crystal, theory, remark, log₁₀ of the upper-bound high-pressure-limit rate coefficient in s⁻¹ at 200 °C, log₁₀ of the upper-bound high-pressure-limit rate coefficient in s⁻¹ at 300 °C, log₁₀ of the upper-bound high-pressure-limit rate coefficient in s⁻¹ at 400 °C
the gas-phase reaction ZrCpF3 → ZrCpF2 + F, a collision-limit estimate on PBE0-D3(BJ), not checked against measurements, -49.1, -37.4, -29.2
gas-phase reaction GaMe2(vinyl) → GaMe2 + vinyl, a collision-limit estimate on ωB97M(2)//PBE0-D3(BJ), not checked against measurements, -21.0, -14.1, -9.2